Calculations on hexagonal CaY2Cu6 (P6/mmm) with r²SCAN yield a DOS at EF of 0.55 per eV per atom. With r²SCAN, we obtain for cubic Zr2FeIr (Fm-3m) a Bader volume averaged over Zr sites of 13.4 Å³, a Bader volume averaged over Fe sites of 16.5 Å³ and a Bader volume averaged over Ir sites of 25.6 Å³. Calculations on monoclinic Pu2SnCl8 (C2/m) with r²SCAN+rVV10 yield a V/N of 26.4 Å3/atom. Calculations on KCoO2 (I-42d) with r²SCAN yield an AFM–PM transition temperature TN of 793 K, a magnetic transition temperature from mean-field theory (MFT) of 1210 K, a Weiss temperature of -1130 K, a magnon bandwidth of 188 meV and a speed of the fastest magnons of 56 km s⁻¹. Calculations on BaMg2In4Ga (R-3m) with r²SCAN yield a partial DOS of Ba 5d states at EF per eV and Ba atom of 0.61, a partial DOS of In 5s states at EF per eV and In atom of 0.11, a partial DOS of In 5p states at EF per eV and In atom of 0.39, a partial DOS of Ga 4s states at EF per eV and Ga atom of 0.11 and a partial DOS of Ga 4p states at EF per eV and Ga atom of 0.34. Calculations on monoclinic Th(AsO4)Br (C2/m) with r²SCAN yield a conduction-band effective mass of 2.40 m₀. With r²SCAN, we obtain for tetragonal BaRh2Sn2 (I4/mmm) an interband part of Im ε(ω) at a photon energy of 0.5 eV of 27, an interband part of Im ε(ω) at a photon energy of 0.75 eV of 29, an interband part of Im ε(ω) at a photon energy of 1 eV of 23, an interband part of Im ε(ω) at a photon energy of 1.25 eV of 22, an interband part of Im ε(ω) at a photon energy of 1.5 eV of 21 and an interband part of Im ε(ω) at a photon energy of 2 eV of 19. With r²SCAN+rVV10, we obtain for tetragonal Ca4SbAs2 (I-42d) a plasma energy of 1.95 eV, an RMS Fermi velocity of 2.25 ×10⁵ m/s, an electrical resistivity times electron MFP of 33.4 ×10⁻¹⁶ Ω m², a minimum plasma frequency of 1.94 eV, a maximum Drude plasma frequency of 1.96 eV and an electrical resistivity times electron mean free path (ρ·λ) for transport along the best axis of 33.3 ×10⁻¹⁶ Ω m². Calculations on rhombohedral Rb3Tl3SrBr8 (R-3m) with r²SCAN+rVV10 yield a Rb 4p orbital occupancy per atom of 6.0, a Rb 4p-band center vs. VBM (occupied states) of -9.46 eV, a Tl 6s orbital occupancy per atom of 2.0, a Tl 6s-band center vs. VBM (occupied states) of -3.21 eV, a Tl 6p orbital occupancy per atom of 0.8 and a Br 4p orbital occupancy per atom of 5.6. With r²SCAN+rVV10, we obtain for triclinic C13H21ClO4 (P-1) a V/N of 8.5 Å3/atom. With r²SCAN, we obtain for orthorhombic La3Ag2Au (Cmmm) a reflectance at 450 nm of 47 %, a reflectance at 550 nm of 59 %, a reflectance at 633 nm of 53 % and a reflectance at 650 nm of 53 %. With r²SCAN shifted to the HSE06 gap with spin–orbit coupling, we obtain for rhombohedral LiPbP (R-3m) a calculated absorption edge offset above Eg of 0.38 eV, a direct absorption onset at α = 10 μm⁻¹ of 1.58 eV, an optical absorption coefficient for vertical transitions at a wavelength of 589 nm of 22 per μm and a photovoltaic efficiency limit of a 0.5 μm film from direct optical transitions of 4.8 %. Calculations on Ag2SnSe2S (Cmc21) with r²SCAN+rVV10 yield an elastic tensor component C11 of 50.1 GPa, an elastic tensor component C12 of 42.8 GPa, an elastic tensor component C13 of 35.9 GPa, an elastic tensor component C22 of 70.5 GPa, an elastic tensor component C23 of 42.1 GPa and an elastic tensor component C33 of 80.3 GPa. With r²SCAN, we obtain for hexagonal Ti4SnBiN2 (P-6m2) (remark: metallic, and in good metals electrons carry most of the heat) a ratio of bulk to shear moduli (K/G) of 2.05, a longitudinal wave velocity of 5.53 km s⁻¹, a transverse sound velocity of 3.01 km s⁻¹, a mean sound velocity vm of 3.35 km s⁻¹, a Debye temperature θD of 405 K and a lower limit of lattice thermal conductivity of 1.1 W/(m K). Calculations on orthorhombic RbAuNpTe3 (Cmcm) with r²SCAN+rVV10 yield a mh* (∥ a) of 0.52 m₀ and a c-axis hole effective mass of 2.7 m₀. Calculations on orthorhombic Ti5Nb5Sb6 (Amm2) with r²SCAN yield an E_form of -0.38 eV per atom.